First-principles data

rock-salt TiN, (001) face, 8.5 Å slab
functional: DFT (PBE)
surface energy: 1.30 J/m²